Computed values

1. Ti6SnBi (space group Pm-3): r²SCAN real part of the dielectric constant at a wavelength of 633 nm -1.1, ε″(633 nm) 23
2. monoclinic intermetallic La3Zn4Sn2 (space group C2/m, monoclinic): r²SCAN real part of the dielectric constant at a wavelength of 633 nm 2.4, ε″(633 nm) 19